Computed values

vdW-DF-cx predicts that NH4AgCl4 (P-4) has a formation energy of -0.51 eV per atom. vdW-DF3-opt2 gives α-SnS (Pnma) a formation energy of -0.54 eV per atom. Measurements on it find a formation enthalpy of -100 kJ/mol (298 K). r2SCAN+rVV10 gives Ba2SrUO6 (R-3) a formation energy of -3.39 eV per atom. As measured, Ba2SrUO6 (perovskite type) has a formation enthalpy of -3257.3 kJ/mol (298.15 K, solution calorimetry). PBEsol predicts that Cs3MgGa8 (I-4m2) has a formation energy of -0.15 eV per atom.